DFT results

r2SCAN+U shifted to the HSE06 gap gives potassium chromium oxide (K4CrO4) (P-1) a zero-frequency electronic refractive index of 1.70, an electronic part of the relative permittivity (ε_el) of 2.87, a refractive index n (λ = 589 nm) of 1.73, an optical anisotropy Δn in the long-wavelength limit of 0.030, a refractive-index anisotropy at 589 nm of 0.035 and an Abbe coefficient of 22.
r2SCAN + SOC gives sodium thallium bromide (NaTl2Br3) (Immm) a spin splitting ΔE_VB of 0.00 meV, a valence-band spin-splitting strength α_v of 0.00 eV Å, a spin splitting Δ_CB of 0.00 meV and a linear spin-splitting coefficient of the conduction band of 0.00 eV Å.
r2SCAN+rVV10 gives ZrRb2IBr5 (I4mm) an energy above hull (E_hull) of 8 meV/atom, a cohesive energy per atom of 3.61 eV per atom, a crystal density of 4.18 g/cm^3 and a heat of formation with spin-orbit effects included of -1.771 eV per atom.
r2SCAN+rVV10 predicts that strontium yttrium selenide (SrY4Se6) (Cmcm) has a ΔH_f of -2.19 eV per atom.